a-SiCN:H (39 at.% H, Si<sub>36</sub>N<sub>22</sub>C<sub>28</sub>H<sub>54</sub>), reaction Si-H + NH3 → Si-NH2 + H2 of one molecule with one Si-H bond, one typical site, r(Si–H) = 1.49 Å, CN of attacked Si = 1 H + 3 C, CN of leaving H = 1 Si by transition-state theory on r2SCAN+rVV10 (remark: not checked against measurements; the glass is a bond-switching model; may be several orders of magnitude too high; no tunnelling or back reaction) -> log10 of the rate constant in s⁻¹ (once the molecule is beside the bond, 25 °C) -14.8, log10 of the rate per bond in s⁻¹ (in equilibrium with the gas at 1 bar, 25 °C) -21.6
nitrogen ingress at the (100) face of copper, starting at the energetically preferred surface site and ending at the preferred site in the first 2.15 Å below the surface, 1.7 N atoms/nm² by r2SCAN+rVV10 + harmonic transition-state theory on rescaled rev-vdW-DF2 geometries and vibrations -> log10 of the rate constant in s⁻¹ (200 °C) -8.9, log10 of the rate constant in s⁻¹ (300 °C) -5.1, log10 of the rate constant in s⁻¹ (400 °C) -2.4
outward hopping of atomic H at the Rh(110) facet, hydrogen coverage 1.6 nm⁻², from the most favorable site 2.15–4.3 Å beneath the surface to the most favorable one at most 2.15 Å beneath it, neglecting quantum tunneling by BEEF-vdW + harmonic transition-state theory on rescaled rev-vdW-DF2 geometries and vibrations -> log10 of the rate constant in s⁻¹ (200 °C) 8.4, log10 of the rate constant in s⁻¹ (300 °C) 9.1, log10 of the rate constant in s⁻¹ (400 °C) 9.7
the gas-phase reaction cyclo[CH(SiI3)CHCHCHCH] → cyclo[C(SiI2)CHCHCHCH] + HI by transition-state theory on CCSD(T)//PBE0-D3(BJ) with Lindemann falloff (remark: the same calculation in ωB97M-V missed its lab check on main-group rates) -> log10 of the rate constant in s⁻¹ (300 °C, in 100 Pa of N2) -11.5
amorphous Si<sub>44</sub>O<sub>66</sub> (SiOₓ, x = 1.5), reaction Si-Si + NH3 → Si-NH2 + H-Si of one molecule with one Si-Si bond, for cleavage of one 2.42 Å bond chosen for its low TS energy, with attack on Si bound to 2 O and 2 Si, the leaving-group Si joined to 2 O and 2 Si at 102°, 111° and 117° to the cleaved bond by transition-state theory on r2SCAN+rVV10 (remark: not checked against measurements; the glass is a bond-switching model; may be several orders of magnitude too high; no tunnelling or back reaction) -> log10 of the rate constant in s⁻¹ (once the molecule is beside the bond, 25 °C) -5.3, log10 of the rate per bond in s⁻¹ (in equilibrium with the gas at 1 bar, 25 °C) -10.6
amorphous HfSiO4, reaction Hf-O + H2 → Hf-H + H-O of one molecule with one Hf-O bond, at one 2.07 Å bond picked as typical, with the attacked Hf bonded to 6 O, and the leaving O to 1 Si and 2 Hf at angles of 100° and 141° to the bond by transition-state theory on r2SCAN+rVV10 (remark: not checked against measurements; a learned potential made the glass; may be several orders of magnitude too high; the search is unsure in glasses with a metal; rough, as the saddle's unstable mode wasn't resolved; the attacked bond doesn't fully break; no tunnelling or back reaction) -> log10 of the rate constant in s⁻¹ (once the molecule is beside the bond, 25 °C) -18.3, log10 of the rate per bond in s⁻¹ (in equilibrium with the gas at 1 bar, 25 °C) -27.8
outward diffusion of O at the Al-terminated γ-TiAl(110) surface, indices of the four-atom cell, the most weakly bound atom of an adsorbed layer of 4.4 O atoms/nm² (3 per cell), with the others left on the surface, from its most stable site up to 2.15 Å deep to that on the surface by RPBE + harmonic transition-state theory on rescaled rev-vdW-DF2 geometries and vibrations (remark: not checked against measurements; the shallow and deep sites lie at nearly one depth) -> log10 of the rate constant in s⁻¹ (200 °C) 4.6, log10 of the rate constant in s⁻¹ (300 °C) 6.1, log10 of the rate constant in s⁻¹ (400 °C) 7.1
the gas-phase reaction Mo(N(CH3)2)4 → MoH(N(CH3)2)3 + CH3NCH2 by transition-state theory on r2SCAN-D4//PBE0-D3(BJ) with Lindemann falloff (remark: the same calculation in ωB97M-V missed its lab check on main-group rates; the saddle lies below the separated products; a ground state's spin is unsure; the products need a change of spin) -> log10 of the rate constant in s⁻¹ (300 °C, in 100 Pa of N2) 4.7